Task: estimate the transition-state theory on rev-vdW-DF2//r2SCAN+rVV10 result for BCl3 adsorbed on OH-terminated amorphous Al2O3 (7.2 OH nm⁻²) (slab cell with a surface area of 1.11 nm²) (remark: not checked against measurements; includes a surface proton's move; one patch of a glass that a learned potential made; the slab has a lower form).
Answer: E_a(molecular desorption, 250 °C) in the Arrhenius rate law 1.44 eV, log10(k_des/s⁻¹) for molecular desorption at 150 °C 0.0, log10(k_des/s⁻¹) for molecular desorption at 250 °C 3.3, log10(k_des/s⁻¹) for molecular desorption at 350 °C 5.5 and log10(k_des/s⁻¹) for molecular desorption at 450 °C 7.1

Q: What does rev-vdW-DF2 give for the band of the bend of SiH bonded to three Si (2 modes per cell) at the reacting site after the step PH3(g) → PH2* + H* (at two neighbouring top atoms (bare Si and bare Si)) on Si(111) covered with hydrogen except at the reacting site (A_cell = 1.2 nm²) (remark: not checked against measurements; the product may have lower forms)?
A: The IR intensity per cell with the field normal to the surface is 0.0 km/mol.

Q: What does harmonic transition-state theory on RPBE//rev-vdW-DF2 give for the reaction CH3C(CH)CC(CH2)CH3* + O* → CH3C(CH)CC(CH)CH3* + OH* on Ru(10-11)?
A: The 200 °C forward rate constant per site at unit coverages, log10(k/s⁻¹) is -1.2, the 300 °C forward rate constant per site at unit coverages, log10(k/s⁻¹) is 1.4, the 400 °C forward rate constant per site at unit coverages, log10(k/s⁻¹) is 3.2 and the lg(k_rev/s⁻¹) at 300 °C, site-normalised, unit coverages is 2.8.

Q: What does r²SCAN give for an O atom (bonded to 2 In, 1 Ga and 1 Zn; 3.86 Å from the defect) at interstitial H (charge -1; as a hydroxyl; nearest metals In at 2.6 Å, In at 2.7 Å, Zn at 2.8 Å, Ga at 2.8 Å and Zn at 3.2 Å) in amorphous mixed oxide of indium, gallium and zinc in the atomic proportions 2:1:1 (remark: such values missed their lab check; a learned potential made the glass; it may ionize in a larger cell; metals trap two of the electrons, and in HSE06 such forms are almost never as stable as charge +1; the sign means little, as η is near 1)?
A: The NQCC C_Q for ¹⁷O is -2.29 MHz and the asymmetry η_Q of the quadrupole coupling tensor is 0.91.